Simulation summary

* L12 CrNi3 in Pm-3m: DFT (PBEsol) average volume per atom 10.7 Å³/atom